Computed values

Within DFT-r2SCAN, tetragonal Ra2AuInO4 (P4/mmm, No. 123) is found to have an effective mass of electrons in the (001) plane of 0.34 m_e and an electron m* (∥ c) of 0.21 m_e.

Within DFT-r2SCAN, CoPd4Pt (C2/m) (remark: metallic, and in good metals electrons carry most of the heat) is found to have a ratio of bulk to shear moduli (K/G) of 2.73, a compressional wave velocity of 4.71 km/s, a S-wave velocity VS of 2.34 km/s, a vm of 2.62 km/s, a ΘD of 320 K and a minimum lattice thermal conductivity of 0.88 W/mK.

KCdIn6 (P4/mmm) was studied in DFT-r2SCAN, where its color coordinate L* equals 85, its CIELAB red-green coordinate a* equals 2, its b* value equals 1 and its C*ab equals 2.

PtIn10S10 (Pbam) was studied in r²SCAN+rVV10, where its enthalpy of formation equals -0.69 eV/atom.

Within DFT-r2SCAN, tetragonal Y2TaRu5Si2 (P4/mbm, No. 127) is found to have an elastic stiffness C11 of 326 GPa, an elastic stiffness C12 of 146 GPa, an elastic stiffness C13 of 125 GPa, an elastic stiffness C33 of 369 GPa, an elastic stiffness C44 of 105 GPa and an elastic stiffness C66 of 124 GPa.

rhombohedral NaGdTe2 (R-3m, No. 166) was studied in r²SCAN+rVV10, where its minimum gadolinium–tellurium bond distance d_min equals 3.11 Å and its minimum sodium–tellurium bond distance d_min equals 3.22 Å.

Within DFT-r2SCAN, monoclinic Ba2Pd6InGe (C2/m, No. 12) is found to have a minimum palladium–germanium bond distance d_min of 2.47 Å, a minimum palladium–indium bond distance d_min of 2.69 Å and a minimum barium–palladium bond distance d_min of 3.25 Å.

Within DFT-r2SCAN, Ba4YSn3O12 (Im-3m) is found to have a cell volume per atom of 14.9 A^3/atom.